Computed values

* amorphous HfO2 with no terminating surface groups, reaction C4H9S* → C4H8 + S* + H* at a full inhibitor layer of butanethiol (bound by BuSH → C4H9S* + H*; 0.8 per nm²), simulation cell cross-section 1.19 nm²: transition-state theory on HSE06-D3(BJ)//r2SCAN+rVV10 (remark: r2SCAN+rVV10 missed its lab check on layers' densities and losses; one patch of a glass that a learned potential made) log10(r_net / s⁻¹) per site at 150 °C, competing reactions neglected -16.7, log10(r_net / s⁻¹) per site at 250 °C, competing reactions neglected -10.9, log10(r_net / s⁻¹) per site at 350 °C, competing reactions neglected -7.0, log10(r_net / s⁻¹) per site at 450 °C, competing reactions neglected -4.2